Calculated properties

compound & system & theory & remark & activation energy relative to the separately adsorbed reactants [eV] \\
\hline
reaction CH3CH* + O* → CH2CH* + OH* on the Rh(100) surface & - & RPBE//rev-vdW-DF2 & a lower path, on which other bonds change too, may exist & 1.11 \\
reaction Ir(cod)(Cp)* + O* → Ir(cyclo[CCHCHCHCH])(cod)* + OH* on Ir(211) & cod: 1,5-cyclooctadiene & optB88-vdW//rev-vdW-DF2 & the same calculation in rev-vdW-DF2 missed its lab check; an adsorbate's ring lies on the surface, and has nearly left its metal; the barrier may be far too high, as the path may not begin at the reactant's lowest pose & 1.68 \\